{"compound": "D0a NbPt3", "method": "DFT-r2SCAN", "DOS near EF (about ±0.4 eV) [states/eV per atom]": 0.558}
{"compound": "monoclinic PdAg2F5", "space_group": "C2/c, no. 15", "method": "BLYP", "remark": "doubtful: it includes the strain energy of another functional's geometry", "formation energy from the elements [eV per atom]": -1.29}
{"compound": "tetragonal ZrTi6N7", "space_group": "I4/mmm, no. 139", "method": "PET-OMat-S (machine-learned potential)", "compression modulus [GPa]": 264}
{"compound": "monoclinic Ba2YB2O6Cl", "space_group": "P2_1/m, no. 11", "system": "Lu_Y center, 1 of 4 replaced", "method": "r2SCAN+D3(BJ)", "remark": "doubtful: it includes the strain energy of another functional's geometry", "substitutional energy [eV]": 0.17}
{"compound": "Li2TlI3", "space_group": "P-4m2", "system": "neutral I interstitial, 48-atom cell", "method": "DFT-HSE06", "calculated widest gap in the density of states around EF [eV]": 1.607, "calculated E_LUMO − E_HOMO [eV]": 0.871, "net spin magnetic moment per cell [μ_B]": 1, "maximum local spin moment [μ_B]": 0.290}
{"compound": "wurtzite MgS(11-20) slab", "system": "t_film = 6.0 Å", "method": "DFT-r2SCAN", "IP [eV]": 6.40}
{"compound": "monoclinic PdAu2Zn6", "space_group": "C2/m, no. 12", "method": "DFT-r2SCAN", "formation energy from the elements [eV per atom]": -0.27}
{"compound": "tetragonal Ag8In(100) slab", "space_group": "I4/mmm, no. 139", "system": "t_film = 17.3 Å", "method": "DFT-HSE06", "work function Φ [eV]": 4.03}
{"compound": "rhombohedral La2PoH4", "space_group": "R-3m, no. 166", "system": "Bi_Po center, 1 of 4 replaced", "method": "optB88-vdW", "remark": "doubtful: it includes the strain energy of another functional's geometry", "substitutional energy [eV]": 1.55}
{"compound": "monoclinic SrLuF5", "space_group": "C2/c, no. 15", "method": "DFT-r2SCAN", "formation energy from the elements [eV per atom]": -4.37}
{"compound": "Pd2Sn2Te7Se", "space_group": "P1", "method": "DFT-r2SCAN", "remark": "doubtful: it includes the strain energy of another functional's geometry", "formation energy from the elements [eV per atom]": -0.16}
{"compound": "monoclinic In6P5As(100) slab", "space_group": "C2, no. 5", "system": "t_film = 18.8 Å", "method": "r2SCAN+D3(BJ)-ATM", "γ_surf [J/m2]": 0.83}